DFT results

Task: estimate the rSCAN result for ScAlN2(11-20) surface [R3m, rhombohedral] (9.8 Å film).
Answer: ionisation energy 4.4 eV